## Ga2NAs (space group R3m, #160), neutral hydrogen interstitial defect, 28-atom host supercell, chemical potentials taken from the elemental phases
r2SCAN results
remark: doubtful: it includes the strain energy of another functional's geometry
formation energy: -0.23 eV

## Ti2Ni (space group Fm-3m, #225), neutral nickel antisite on the titanium site, Ti-rich case, periodic cell with 24 atoms
PET-OMat-S (machine-learned potential) results
formation energy: -0.62 eV

## ZnCdMg6O8 (space group P2/m, #10), neutral hydrogen interstitial defect, 32-atom host supercell, chemical potentials taken from the elemental phases
PBEsol results
remark: doubtful
formation energy: 2.08 eV

## antiperovskite AlSc3N, neutral nitrogen vacancy, 40-atom host supercell, chemical potentials taken from the elemental phases
PBE results
remark: doubtful: it includes the strain energy of another functional's geometry
formation energy: 5.22 eV

## Ni4SiGe3 (space group Pm, #6), neutral silicon vacancy, 32-atom host supercell, chemical potentials taken from the elemental phases
PET-OMat-S (machine-learned potential) results
formation energy: 1.93 eV

## WNbS4 (space group P-6m2, #187), neutral tungsten antisite on the niobium site, 24-atom host supercell, chemical potentials taken from the elemental phases
PBE+D3(BJ) results
formation energy: 0.55 eV

## MnBi2Te4, neutral Bi-on-Te antisite (next to 3 Mn) in a sheet, under +0.8% of biaxial strain in its plane, 28-atom cell, from the pure elements
PBEsol results
formation energy: 1.01 eV

## MgSnO2 (space group P21/m), neutral Mg vacancy (4-fold site), 32-atom cell, from the pure elements
PBE+D3(BJ) results
formation energy: 5.98 eV

## In2PAs (space group P-4m2), neutral In interstitial, 32-atom cell, from the pure elements
PBE+D3 results
remark: doubtful: it includes the strain energy of another functional's geometry
formation energy: 2.80 eV

## MgZnSn2O6 (space group R3), neutral Mg-on-Zn antisite, 40-atom cell, from the pure elements
WC results
remark: doubtful: it includes the strain energy of another functional's geometry
formation energy: -2.81 eV

## SiS2-type BeBr2, neutral beryllium interstitial, Be-rich case, periodic cell with 30 atoms
r2SCAN results
remark: doubtful: it includes the strain energy of another functional's geometry
formation energy: 2.61 eV

## Sb2Te3 (space group R-3m, #166), neutral tellurium vacancy (3-fold site), 35-atom supercell at -1% equibiaxial strain parallel to (0001), Sb-rich growth conditions
PBE+D3(BJ) results
remark: doubtful
formation energy: 1.20 eV

## Al2InP2As (space group P3m1, #156), neutral arsenic antisite on the phosphorus site (next to 3 Al and 1 In), 24-atom host supercell, chemical potentials taken from the elemental phases
PBE results
remark: doubtful: it includes the strain energy of another functional's geometry
formation energy: 0.22 eV

## rhombohedral GeSe (space group R3m), neutral Ge-on-Se antisite, 32-atom cell, Ge-rich
rev-vdW-DF2 results
formation energy: 1.33 eV

## Co4MoHf (space group F-43m, #216), neutral molybdenum antisite on the cobalt site, 24-atom host supercell, chemical potentials taken from the elemental phases
MACE-MPA-0 (machine-learned potential) results
formation energy: 0.57 eV

## AlGa5N4P2 (space group P3m1, #156), neutral nitrogen interstitial, 36-atom host supercell, chemical potentials taken from the elemental phases
PET-OMAD-S (machine-learned potential) results
formation energy: 1.43 eV

## In2ZnS4 (space group Fd-3m, #227), neutral indium vacancy, 28-atom host supercell, chemical potentials taken from the elemental phases
SevenNet-0+D3(BJ) (machine-learned potential) results
formation energy: 3.78 eV

## HfZrGe2O8 (space group I-4), neutral O vacancy (site 2 of 2), 24-atom cell, from the pure elements
SevenNet-0 (machine-learned potential) results
formation energy: 3.96 eV

## WTaS4 (space group P-3m1, #164), neutral tungsten vacancy, 36-atom host supercell, chemical potentials taken from the elemental phases
PBE+D3(BJ) results
formation energy: 5.83 eV

## antifluorite Na2O, neutral oxygen vacancy, O-rich case, periodic cell with 48 atoms
PBE results
formation energy: 4.63 eV

## IrRe3 (space group I4/mmm, #139), neutral rhenium vacancy (site 2 of 2), Re-rich case, periodic cell with 32 atoms
PBEsol results
formation energy: 3.22 eV

## Ga5BAs6 (space group P3m1, #156), neutral lithium interstitial defect, 48-atom host supercell, chemical potentials taken from the elemental phases
PBE+D3(BJ) results
remark: doubtful: it includes the strain energy of another functional's geometry
formation energy: -0.41 eV

## YAl2 (space group Fd-3m), neutral Al vacancy, 24-atom cell, Al-rich
r2SCAN results
formation energy: 2.32 eV

## B3NP2 (space group Imm2), neutral P-on-B antisite (next to 2 N), 30-atom cell, from the pure elements
MACE-MPA-0 (machine-learned potential) results
formation energy: 1.20 eV